DFT results

r2SCAN with semicore states gives an O atom (bonded to 2 In and 1 Ga at 1.85 to 2.12 Å) in amorphous In-Ga-Zn oxide (In:Ga:Zn = 5:1:3) (defect-free, quenched sample 4) (remark: such values missed their lab check; a learned potential made the glass) a NQCC C_Q for ¹⁷O of 5.99 MHz.
r²SCAN predicts that an O atom (bonded to 2 Ga and 1 Zn; 1.61 Å from the defect) at an O vacancy holding two H (charge +2; as one H on metal and a hydroxyl; the missing O was bonded to 1 Ga and 2 Zn; nearest metals Ga at 1.8 Å, Zn at 2.5 Å, Zn at 2.8 Å, In at 3.1 Å and Ga at 3.7 Å) in low-density amorphous structure of InGaZnO$_{4}$ at 4.75 grams per cubic centimetre (remark: such values missed their lab check; a learned potential made the glass) has a NQCC C_Q for ¹⁷O of 3.91 MHz and a quadrupolar asymmetry of 0.31.
r²SCAN predicts that an O atom (bonded to 4 In; 2.84 Å from the defect) at an O vacancy holding one H (charge -1; as H on metal; the missing O was bonded to 2 In and 1 Ga; nearest metals In at 1.8 Å, In at 2.2 Å, Ga at 2.9 Å, Ga at 3.2 Å and Ga at 3.2 Å) in a-In-Ga-O (cation ratio In:Ga = 2:1) (remark: such values missed their lab check; a learned potential made the glass; it may ionize in a larger cell; metals trap two of the electrons, and in HSE06 such forms are almost never as stable as charge +1) has a NQCC C_Q for ¹⁷O of 1.93 MHz and a quadrupolar asymmetry of 0.57.
r²SCAN predicts that an O atom (of a hydroxyl; neighbours Ga at 1.88 Å (which has 4 O), Zn at 2.07 Å (5 O), Zn at 2.27 Å (5 O); H at 1.001 Å; 1.0 Å from the defect) at interstitial H (charge +1; as a hydroxyl; nearest metals Ga at 2.2 Å, Zn at 2.4 Å, Zn at 2.5 Å, Zn at 2.6 Å and Ga at 2.7 Å) in amorphous Ga-Zn oxide (Ga:Zn = 1:1) (remark: such values missed their lab check; a learned potential made the glass; the sign means little, as η is near 1) has a NQCC C_Q for ¹⁷O of 4.98 MHz and a quadrupolar asymmetry of 0.79.
HSE06 on r2SCAN geometries gives an O atom (bonded to 4 Zn; 3.32 Å from the defect) at an O vacancy (charge 0; the missing O was bonded to 1 In, 1 Ga and 1 Zn; nearest metals Ga at 1.5 Å, Zn at 1.6 Å, In at 2.1 Å, In at 3.2 Å and In at 3.4 Å) in amorphous In-Ga-Zn oxide (In:Ga:Zn = 4:2:3) (remark: such values missed their lab check; a learned potential made the glass) a NQCC C_Q for ¹⁷O of -2.70 MHz.
HSE06 on r2SCAN geometries predicts that an O atom (bonded to 3 In and 1 Zn at 2.03 to 2.27 Å) in amorphous InGaZnO_x (In/Ga/Zn molar ratio 2/1/1) (defect-free, quenched sample 6) (remark: such values missed their lab check; a learned potential made the glass) has a NQCC C_Q for ¹⁷O of -3.56 MHz.
HSE06 on r2SCAN geometries gives an O atom (bonded to 2 In and 1 Zn; 3.69 Å from the defect) at an O vacancy holding one H (charge -1; as H on metal; the missing O was bonded to 1 Ga and 2 Zn; nearest metals Zn at 1.6 Å, Zn at 1.9 Å, Ga at 2.0 Å, Zn at 2.9 Å and Ga at 3.3 Å) in amorphous InGaZnO_x (In/Ga/Zn molar ratio 1/1/2) (remark: such values missed their lab check; a learned potential made the glass; it may ionize in a larger cell; metals trap two of the electrons, and in HSE06 such forms are almost never as stable as charge +1) a NQCC C_Q for ¹⁷O of 5.06 MHz.
r2SCAN with semicore states predicts that an O atom (bonded to 2 Ga and 2 Zn at 1.88 to 2.07 Å) in amorphous InGaZnO_x (In/Ga/Zn molar ratio 1/4/1) (defect-free, quenched sample 2) (remark: such values missed their lab check; a learned potential made the glass) has a NQCC C_Q for ¹⁷O of -2.95 MHz.
r²SCAN gives an O atom (bonded to 1 Ga and 2 Zn; 3.55 Å from the defect) at interstitial H (charge +1; as a hydroxyl; nearest metals Zn at 2.4 Å, In at 2.6 Å, In at 2.6 Å, Ga at 2.9 Å and Ga at 3.0 Å) in amorphous In-Ga-Zn oxide (In:Ga:Zn = 1:2:1) (remark: such values missed their lab check; a learned potential made the glass) a NQCC C_Q for ¹⁷O of 5.21 MHz and a quadrupolar asymmetry of 0.18.
r²SCAN predicts that an O atom (bonded to 1 In and 3 Zn at 1.96 to 2.14 Å) in amorphous InGaZnO_x (In/Ga/Zn molar ratio 3/1/2) (defect-free, quenched sample 4) (remark: such values missed their lab check; a learned potential made the glass) has a NQCC C_Q for ¹⁷O of 3.37 MHz and a quadrupolar asymmetry of 0.81.
r²SCAN predicts that an O atom (bonded to 3 In at 2.03 to 2.16 Å) in amorphous In2O3 (defect-free, quenched sample 4) (remark: such values missed their lab check; a learned potential made the glass) has a NQCC C_Q for ¹⁷O of 4.81 MHz and a quadrupolar asymmetry of 0.82.
r²SCAN gives an O atom (bonded to 1 In, 1 Ga and 1 Zn; 3.21 Å from the defect) at an O vacancy holding one H (charge -1; as H on metal; the missing O was bonded to 1 In, 1 Ga and 1 Zn; nearest metals Ga at 1.9 Å, Zn at 1.9 Å, In at 2.2 Å, In at 3.5 Å and Ga at 3.5 Å) in amorphous In-Ga-Zn oxide (In:Ga:Zn = 2:1:2) (remark: such values missed their lab check; a learned potential made the glass; it may ionize in a larger cell; metals trap two of the electrons, and in HSE06 such forms are almost never as stable as charge +1) a NQCC C_Q for ¹⁷O of 4.12 MHz and a quadrupolar asymmetry of 0.77.
HSE06 on r2SCAN geometries predicts that an O atom (bonded to 3 In and 1 Zn at 2.04 to 2.37 Å) in amorphous InGaZnO_x (In/Ga/Zn molar ratio 2/2/1) (defect-free, quenched sample 6) (remark: such values missed their lab check; a learned potential made the glass) has a NQCC C_Q for ¹⁷O of -5.33 MHz.
HSE06 on r2SCAN geometries predicts that an O atom (bonded to 3 In at 2.04 to 2.08 Å) in amorphous In-Ga oxide (In:Ga = 1:1) (defect-free, quenched sample 2) (remark: such values missed their lab check; a learned potential made the glass) has a NQCC C_Q for ¹⁷O of 6.22 MHz.
HSE06 on r2SCAN geometries gives an O atom (bonded to 1 In and 3 Zn; 2.88 Å from the defect) at interstitial H (charge -1; as H on metal; nearest metals In at 2.0 Å, In at 2.1 Å, Zn at 2.4 Å, Zn at 2.6 Å and Zn at 2.7 Å) in a-In-Zn-O (cation ratio In:Zn = 1:3) (remark: such values missed their lab check; a learned potential made the glass; usually not the lowest form at this charge) a NQCC C_Q for ¹⁷O of -2.74 MHz.
HSE06 on r2SCAN geometries predicts that an O atom (bonded to 3 Ga; 2.78 Å from the defect) at interstitial H (charge -1; as a hydroxyl; nearest metals Ga at 2.5 Å, Ga at 2.5 Å, Ga at 2.8 Å, Ga at 3.0 Å and Ga at 3.0 Å) in a-Ga$_{2}$O$_{3}$ (remark: such values missed their lab check; a learned potential made the glass; metals trap two of the electrons, and in HSE06 such forms are almost never as stable as charge +1; includes a lasting rearrangement of the glass) has a NQCC C_Q for ¹⁷O of 5.63 MHz.